Mn3Ir (Pm-3m), (111) surface, 6.2 Å film / MACE-MPA-0 (machine-learned potential) / surface energy σ: 2.1 J m⁻²
(11-20)-oriented Ti$_{2}$Ni$_{3}$Si$_{4}$ surface (P-3m1, #164), 5.7 Å film / GGA-PBEsol / surface energy σ: 1.9 J m⁻²